formula & system & theory & force pulling the CuH fragment back toward the surface at 13.99 fs [eV/Å] & force pulling the CuH fragment back toward the surface at 29.39 fs [eV/Å] & force pulling the CuH fragment back toward the surface at 44.79 fs [eV/Å] & force pulling the CuH fragment back toward the surface at 62.39 fs [eV/Å] & force pulling the CuH fragment back toward the surface at 82.19 fs [eV/Å] & force pulling the CuH fragment back toward the surface at 110.79 fs [eV/Å] \\
\hline
clean Cu(111) + 1.5 H/nm² & recoil ejection of CuH from the surface, outward normal recoil on the CuH moiety as a whole, bridging ligands shared with neighbours included, surface coordination 9 Cu-Cu/2 H-Cu, Cu 0.96 Å down from the highest atom, 0.66 nm² surface cell, 0 K, 4.856 eV, one trajectory & r2SCAN molecular dynamics & 1.20 & 1.05 & 1.95 & 1.45 & 1.47 & 0.79 \\